Simulation summary

DFT (r2SCAN) run on GaZnRu2Sc4(100) (P4/mmm) finished: molecular CH4 adsorption energy (DFT, r2SCAN) = -0.14 eV